Ce₂NiS₄ (space group P2₁/m, monoclinic)
functional: DFT-r2SCAN
intraband plasma frequency: 1.88 eV
r.m.s. Fermi speed: 1.93 ×10⁵ m/s
resistivity–mean free path product (ρλ): 54.4 ×10⁻¹⁶ Ω m²
plasma frequency along the direction where it is lowest: 0.24 eV
plasma frequency along the direction where it is highest: 3.24 eV
figure of merit ρλ along the optimal transport axis: 20.2 ×10⁻¹⁶ Ω m²

TlMoHBr6 (space group C2)
functional: r2SCAN+U+rVV10
electron DOS effective mass: 11 mₑ
effective DOS N_c (T = 300 K): 9.5e+20 cm⁻³
energy separation to the next conduction band of the same spin: 2.05 eV
effective mass (holes): 4.0 mₑ
hole density-of-states effective mass: 5.5 mₑ
effective DOS N_v (T = 300 K): 3.2e+20 cm⁻³

Ac(CN₂)F (space group P2₁/m, monoclinic)
functional: r2SCAN shifted to the HSE06 gap
refractive index at 589 nm at 41° to the c axis: 1.77
RI at 589 nm (along b): 1.79
principal refractive index at 589 nm (27° from a): 2.30

La₅Ga₂Bi (space group I4/mcm, tetragonal)
functional: DFT-r2SCAN
average atomic basin volume of lanthanum from Bader analysis: 28.5 Å³
average atomic basin volume of gallium from Bader analysis: 33.5 Å³
average atomic basin volume of bismuth from Bader analysis: 45.5 Å³